First-principles data

Mg8Ti4O7N5 [C2/m]
functional: r2SCAN meta-GGA
volume per atom: 9.4 Å^3/atom

Ge2SeS [P21/m]
functional: r2SCAN+rVV10
net spin moment: 0.00 μB/atom

Rb3BSe3 (0001) surface [P63/m]
functional: r2SCAN meta-GGA
E_surf: 0.17 J m-2

Li3Mn3Sn2 (111) surface [Pn-3m]
functional: r2SCAN meta-GGA
E_surf: 0.86 J m-2

hexagonal Sb2Te [P-3m1], (01-11) surface
functional: r2SCAN+D4
work function Φ: 4.25 eV

Zr5Al4 (10-11) surface [P63/mcm]
functional: r2SCAN meta-GGA
E_surf: 1.88 J m-2

SrHg3Ti4O12 [R-3]
functional: r2SCAN meta-GGA
net spin moment: 0.00 μB/atom

Y3GeS2 (010) surface [Immm]
functional: r2SCAN meta-GGA
work function Φ: 2.79 eV

potassium trifluorochromate(II) (KCrF3) [Pnma]
functional: HSE06 hybrid DFT
theoretical minimum vertical gap between the valence and conduction bands: 3.83 eV
D_calc: 3.28 g/cm³
signed distance to the hull of all other phases (positive above): -1 meV/atom

KNaV2Mo2O12 [P1]
functional: HSE06 hybrid DFT
theoretical bandgap energy: 2.96 eV

ScZrN2 [P4/mmm]
functional: phonons alone in r2SCAN, at 300 K
r2SCAN electron mean free path at 300 K: 10.7 nm

Sc3Pt2AuSnSb2 (11-21) surface [P3m1]
functional: r2SCAN meta-GGA
remark: may be polar
E_surf: 1.42 J m-2